Calculated properties

formula; system; functional; remark; dTS(Mo–N), reacting atoms [angstrom]; dTS(Mo–C), reacting atoms [angstrom]
amorphous Si₃N₄, surface groups: 4.3 NH₂/nm² + 4.3 NH/nm²; "reaction [C2H2N3]* + Mo(CO)6 → [C2H2N3]Mo(CO)5* + CO at a full inhibitor layer of 1,2,4-triazole (bound by triazole + NH2* → C2H2N3* + NH3; 3.4 per nm²), less one molecule per cell,, 1.16 nm² cell"; r2SCAN+rVV10; "one patch of a glass that a learned potential made; the slab has a lower form"; 2.94; 2.87